| Formula | Space group | System | Method | Result | experiment |
|---|---|---|---|---|---|
| B5Ba10CuN12 | C2/m | - | r2SCAN | ρ 4.94 g cm⁻³; E_compound − E_competing phases 25 meV atom⁻¹; cohesive energy of the solid 5.09 eV/atom | - |
| orthorhombic caesium tin bromide | Pnma | - | r²SCAN+rVV10 | ρ 4.30 g cm⁻³; E_compound − E_competing phases 0 meV atom⁻¹; cohesive energy of the solid 3.09 eV/atom | - |
| silver tetrachloropalladate(II) | Pbca | - | r²SCAN+rVV10 | ρ 4.92 g cm⁻³; E_compound − E_competing phases 6 meV atom⁻¹; cohesive energy of the solid 2.97 eV/atom | - |
| HLi3OPtS2 | Immm | - | r2SCAN | ρ 3.69 g cm⁻³; E_compound − E_competing phases 99 meV atom⁻¹; cohesive energy of the solid 3.91 eV/atom | - |
| ZnRe2N4 | P63/mmc | - | r2SCAN | ρ 10.43 g cm⁻³; E_compound − E_competing phases 13 meV atom⁻¹; cohesive energy of the solid 5.27 eV/atom | - |
| Ba15V32O77(AsO3)2(SeO3)15 | Pm | - | r2SCAN | ρ 4.34 g cm⁻³; cohesive energy of the solid 5.35 eV/atom | - |
| Tl2Zr2O7 | Fd-3m | - | r2SCAN | ρ 7.94 g cm⁻³; E_compound − E_competing phases 195 meV atom⁻¹; cohesive energy of the solid 5.42 eV/atom | - |
| Cu2Nd3O28S4ScTe4 | P1 | - | r²SCAN+U | ρ 4.86 g cm⁻³; E_compound − E_competing phases 10 meV atom⁻¹ | - |
| AgCu4O5 | I4/m | - | r²SCAN+rVV10 | ρ 6.95 g cm⁻³; E_compound − E_competing phases 168 meV atom⁻¹; cohesive energy of the solid 3.93 eV/atom | - |
| BiCuO18Sr5Ti5 | P3 | - | r2SCAN | ρ 5.72 g cm⁻³; E_compound − E_competing phases 29 meV atom⁻¹; cohesive energy of the solid 6.00 eV/atom | - |
| C2F6O3Si2 | P321 | - | r²SCAN+rVV10 | ρ 2.17 g cm⁻³; E_compound − E_competing phases 512 meV atom⁻¹; cohesive energy of the solid 5.12 eV/atom | - |
| AuSc16Se32Sr7 | C2/m | - | HSEsol | ρ 4.60 g cm⁻³; E_compound − E_competing phases 64 meV atom⁻¹ | - |
| SbTe3 | Cmcm | - | r²SCAN+D4 | ρ 6.68 g cm⁻³; E_compound − E_competing phases 153 meV atom⁻¹; total DOS at the Fermi energy 0.54 per eV per atom | - |
| Nb2Sc3Si3 | P63/mcm | - | r2SCAN | ρ 4.69 g cm⁻³; E_compound − E_competing phases 6 meV atom⁻¹; cohesive energy of the solid 5.64 eV/atom; total DOS at the Fermi energy 0.53 per eV per atom | - |
| B6HfTa2 | P6/mmm | - | PBEsol | ρ 12.10 g cm⁻³; E_compound − E_competing phases 16 meV atom⁻¹; total DOS at the Fermi energy 0.24 per eV per atom | - |
| Sr3PbGa8S16 | Fddd | - | r2SCAN | ρ 3.86 g cm⁻³; E_compound − E_competing phases 0 meV atom⁻¹; cohesive energy of the solid 4.01 eV/atom | - |
| yttrium monoaluminate | Pnma | - | SCAN | ρ 5.37 g cm⁻³ | density 5.37 g/cm³ (298 K, Ce-activated) |
| Heusler GeNi2Zn | - | spin polarization neglected | r2SCAN | ρ 8.99 g cm⁻³; cohesive energy of the solid 3.87 eV/atom; total DOS at the Fermi energy 0.442 per eV per atom | - |
| NaHf7Si7Te7 | C2/c | - | r2SCAN | ρ 7.15 g cm⁻³; E_compound − E_competing phases 17 meV atom⁻¹; cohesive energy of the solid 5.09 eV/atom; total DOS at the Fermi energy 0.24 per eV per atom | - |
| Ba3GeO | Pnma | - | r²SCAN+rVV10 | ρ 5.46 g cm⁻³; E_compound − E_competing phases -34 meV atom⁻¹; cohesive energy of the solid 4.28 eV/atom | - |
| Cd2Hf5N4 | P63/mmc | - | r2SCAN | ρ 12.42 g cm⁻³; cohesive energy of the solid 6.24 eV/atom; total DOS at the Fermi energy 0.256 per eV per atom | - |
| Ba4Mn4O28P7V | P1 | - | r²SCAN+U | ρ 4.17 g cm⁻³; E_compound − E_competing phases 1 meV atom⁻¹ | - |
| AsSe3Y3 | Pm-3m | - | r²SCAN+rVV10 | ρ 5.11 g cm⁻³; E_compound − E_competing phases 83 meV atom⁻¹; cohesive energy of the solid 5.46 eV/atom | - |
| BiCsSTe | P21/c | - | r²SCAN+rVV10 | ρ 5.78 g cm⁻³; E_compound − E_competing phases 41 meV atom⁻¹; cohesive energy of the solid 3.02 eV/atom | - |